According to r2SCAN+rVV10, GaSeF in Pnnm has an average electron effective mass of 0.29 m0. According to r²SCAN, Ba₂CaGa₃Sn₄ in P4̄m2 has a Fermi-level DOS including spin-orbit effects of 0.47 per eV per atom. According to r²SCAN, La₂RhSn₃ in Cm has a volume per atom of 26.5 Å³/atom. At the r²SCAN level, CeCo₂Si₂ in I4/mmm shows a real part of the dielectric constant at a wavelength of 633 nm of -1.1 and an ε2 at 633 nm of 18. According to r²SCAN, Y₂Ag₂Zn₃ in C2/m has an elastic stiffness C46 of -1.7 GPa. According to r²SCAN, Cu₃NbSe₃S in R3m has a me* in the ab plane of 1.1 m0 and an electron mass parallel to the c-axis of 1.3 m0. At the r²SCAN level, Sr₂Np₂N₅ in Ima2 shows a convex hull distance ΔE_hull of 0.0 meV atom⁻¹, a cohesive energy of 5.33 eV/atom, a calculated density of 8.00 g/cm3 and an energy of formation including the spin-orbit interaction of -1.338 eV/atom. At the r²SCAN level, Ag₃Fe(CN)₆ in P3̄1m shows an average electron effective mass of 2.80 m0. At the r²SCAN level, Ca₂Pt₂Ga₃Sn in Cm shows a ΔEf of -0.84 eV/atom. According to r²SCAN, AgP₃O₉ in C222₁ has a maximum local spin magnetic moment μ_spin within a sphere of 0.72 μB and an energy difference E_non-AM − EAM between the most stable non-altermagnetic and altermagnetic orders of -77 meV per magnetic atom. According to r²SCAN, Ag₆Au₂Ga in C2/m has an interband ε2 averaged over 800–2500 nm of 31. At the r2SCAN+U level, Cs2Zn3NpF12 in R-3m shows a Bader partial charge averaged over Cs sites of 0.94 e, a Bader partial charge averaged over Zn sites of 1.52 e, a Bader partial charge averaged over Np sites of 2.79 e and a Bader partial charge averaged over F sites of -0.77 e. At the r²SCAN level, Ti₈TaNb₆ in R3̄ shows a volume per atom of 17.8 Å³/atom. According to r²SCAN, LaY₃Ag₄ in P4/mmm has a reflectivity at 450 nm of 37 %, a reflectivity at 550 nm of 42 %, a reflectivity at 633 nm of 52 % and a reflectivity at 650 nm of 54 %. At the r²SCAN level, Y₂Pt₂Ga in Immm shows an interband contribution to ε2 at 3 eV of 7.5 and an interband contribution to ε2 at 5 eV of 8.6. According to r2SCAN shifted to the HSE06 gap, Sb₂OSe₂ in Cmc2₁ has a calculated absorption onset energy minus bandgap of 0.29 eV, a photon energy hν at the 10 per micron onset of direct absorption of 1.63 eV, an α_dir(589 nm) of 36 per μm and an ideal solar conversion efficiency of a 0.5 micron thick PV cell without phonon-assisted absorption of 21.7 %. According to r2SCAN+rVV10 shifted to the HSE06 gap, 2H-VS₂ has a refractive index at 589 nm (E ⊥ c) of 3.57 and a refractive index nc at 589 nm of 2.81. At the r²SCAN level, Ca2Ag5Ga5 in Pmmm shows a shortest Ga–Ga distance of 2.67 angstrom, a nearest-neighbour bond length d(Ag–Ga) of 2.69 angstrom and a nearest-neighbour bond length d(Ca–Ag) of 3.08 angstrom. At the r²SCAN level, Ag₃Sb in Pmm2 shows a mean Bader basin volume V_Bader of Ag of 18.5 Å^3 and a mean Bader basin volume V_Bader of Sb of 23.3 Å^3. According to r²SCAN, SrLu₂O₄ in Pnma has a m*h,∥c of 2.6 m0, a hole eff. mass (a direction) of 2.9 m0 and a hole effective mass along b of 3.3 m0. At the r2SCAN+rVV10 level, K₂Hg₂HfI₆ in C2/m shows a DOS-weighted average of E − E_VBM over occupied I 5p states of -2.25 eV. According to r2SCAN+U, Ba₂YCr₂F₁₁ in P3₂ has a 2p orbital population per F atom (occupied states) of 5.6 and a DOS-weighted average of E − E_VBM over occupied F 2p states of -5.32 eV. At the r2SCAN+rVV10 shifted to the HSE06 gap level, C₃H₆N₆O in P2₁/c shows a refractive index (589 nm, 45° from c) of 1.60, a refractive index along the b axis at 589 nm of 1.74 and a refractive index at 589 nm in a direction 30° from the a axis of 1.86. According to r2SCAN+U, CaCrO(AsO4) in C2/c (remark: elastically unstable) has an elastic stiffness C46 of 36.6 GPa. At the r2SCAN+rVV10 level, NbTeSe in R3m shows a log-log slope of magnetic moment versus volume of 0.98 and a bulk modulus −V(∂P/∂V) of 34.8 GPa. According to r²SCAN, Y3Mg2Pt3In in Amm2 has a calculated Eg (with SOC) of 0.00 eV. At the r²SCAN level, CaNi₃ZnC in P6/mmm shows an interband contribution to ε2 at 0.5 eV of 61, an interband contribution to ε2 at 0.75 eV of 43, an interband contribution to ε2 at 1 eV of 29, an interband contribution to ε2 at 1.25 eV of 27, an interband contribution to ε2 at 1.5 eV of 21 and an interband contribution to ε2 at 2 eV of 19. At the r²SCAN level, TiV₂Se₄ in Fdd2 shows an average spin moment ms per V site including the moments it induces of 2.7 μB. According to r²SCAN, Pd₂Pt₈Ge in C2/m has an interband ε2 averaged over 800–2500 nm of 81. At the r²SCAN level, Pt in Fm-3m shows an unscreened Drude plasma frequency ħω_p of 8.86 eV, a LSPR quality factor −ε′/ε″ (λ = 633 nm) of 1.2, a fraction of incident sunlight absorbed by an opaque specimen of 19 %, a luminous transmittance T_lum for a 10 nm thin film of 17 % and an interband ε2 averaged over 800–2500 nm of 52. In experiments on Pt (Fm-3m), the plasma energy is 6.6 eV (300 K, infrared Drude fit). According to HSE06, HfTcCoSn in F4̄3m has a calculated direct gap Eg^dir of 0.76 eV. According to r²SCAN, La₂AgSi in P2₁/m has a saturation magnetization of 0.091 T and a degree of spin polarisation at the Fermi energy of 36 %.